First-principles data

Formula	Space group	Case	Functional	Remark	Result
TiRu	Pm-3m	copper diffusion by exchange with a vacancy, substitutional on the Ti site, paired with V_Ti	RPBE on r²SCAN geometries	not checked against measurements; may not be converged with the cell's size	impurity–vacancy binding energy (positive if attractive) -0.37 eV
V_Si near the interface of 4H-SiC with SiO2 on both polar c-plane faces	-	0.7 Å into the 4H-SiC from interface 1, the Si face, (0001), of 4H-SiC against SiO2, at a site bonded to 3 C + 1 O, Fermi level at the VBM of 4H-SiC, against Si	r2SCAN	one site in one model; the defect moves or rebonds away from this site; includes a wider rearrangement of the stack; not checked against measurements	defect formation energy E_f for q = +2 4.69 eV; defect formation energy E_f for q = +1 5.31 eV; defect formation energy E_f for q = 0 7.16 eV
clean Si(100)-p(2×2) surface with asymmetric dimers	-	Si atom (bonded to 3 C and Cl) of intact adsorbed SiMe3Cl, at a coverage of 0.85/nm²	r²SCAN ΔSCF on r²SCAN+rVV10 geometries	not checked against measurements; at best metastable, as a reacted form is lower	initial-state part of the Si 2p3/2 shift (relative to Si bonded to 3 C and Cl in gaseous SiMe3Cl) 1.60 eV
dimerized Ge(100) slab (2×1 reconstruction, one terminal H per dimer atom)	-	band of the twist of CH2 bonded to C and N (3 modes per cell) at the reacting site after the step Ge-H* + Hf(NEtMe)4 → Ge-Hf(NEtMe)3* + HNEtMe, cell area 1.3 nm²	PBEsol	the product may have lower forms	intensity-weighted band centre (harmonic) 1257 cm^-1
gas-phase protolysis Ru(EtCp)(dmpd) + HCl → Ru(EtCp)Cl + Hdmpd	-	Hdmpd: 2,4-dimethyl-1,3-pentadiene, dmpd: 2,4-dimethylpentadienyl	transition-state theory with Eckart tunneling on ωB97M-V//ωB97X-D3(BJ)	this method missed its lab check on rates	log₁₀ of the second-order rate constant (cm³ molecule⁻¹ s⁻¹) in the infinite-pressure limit at 100 °C -20.8; log₁₀ of the second-order rate constant (cm³ molecule⁻¹ s⁻¹) in the infinite-pressure limit at 200 °C -19.2; log₁₀ of the second-order rate constant (cm³ molecule⁻¹ s⁻¹) in the infinite-pressure limit at 300 °C -18.2; log₁₀ of the second-order rate constant (cm³ molecule⁻¹ s⁻¹) in the infinite-pressure limit at 400 °C -17.5
gas-phase reaction TaF5(NH2Me) → TaF5 + MeNH2	-	-	r²SCAN-D4//PBE0-D3(BJ)	not checked against measurements	BDE at 298 K 137.9 kJ mol⁻¹
HfO2 film on the Si(001) substrate	-	O atom (bonded to 3 Hf at 2.08 to 2.13 Å; 6.5 Å into the amorphous HfO2 from the interface) in a stack	HSE06 ΔSCF	atoms' shifts narrowly missed their lab check; one small model of the interface	oxygen 1s binding energy minus its average over the interior of the amorphous HfO2 layer 0.11 eV
WC	P-6m2	cobalt diffusion by exchange with a vacancy, substitutional on the W site, paired with V_W	r2SCAN	not checked against measurements	impurity–vacancy binding energy (positive if attractive) 0.33 eV